Q: What does HSE06 give for MgAl2SnO6 (R3, No. 146)?
A: The average volume per atom is 9.7 A^3/atom.

Q: What does r²SCAN give for YScN2 (Pmm2, No. 25)?
A: The lattice parameter along the a axis is 4.719 Å, the lattice constant b is 4.723 Å and the cell parameter along the c axis is 9.421 Å.

Task: estimate the PBEsol result for a neutral Si vacancy defect (site 3 of 10) in GeSi13C2 (Cm, No. 8) (32-atom cell).
Answer: density of electronic states g(E) within roughly 0.4 eV on either side of the Fermi level 0.171 states/eV per atom

Q: What does PBEsol give for Mg substituting for Ga in a sheet of InGaSSe (1 in 9)?
A: The ionization potential is 5.84 eV.

Task: estimate the MS-PBEl result for the (110) surface of HfTaAg (P4/nmm) (14.4 Å film) (remark: doubtful: it includes the strain energy of another functional's geometry).
Answer: γ_surf 1.82 J m-2

Task: estimate the AM05 result for Cs2GeBr3Cl2I (Cm, No. 8).
Answer: effective mass of electrons 0.42 mₑ

Q: What does HSE06 give for Ni substituting for Al in Nb3Al2C (P4132) (1 in 8)?
A: The calculated HOMO-LUMO energy gap ΔEHL is 0.000 eV.

Q: What does r²SCAN give for a Li substitutional on Mg in MgLa2SiO6 (I4/m, No. 87) (1 in 4) (remark: doubtful: the moment doesn't fit the electron count, so bands are partly filled on this k-mesh)?
A: The net spin magnetic moment per cell is 0.507 μB and the maximum spin magnetic moment on a single atom is 0.033 μB.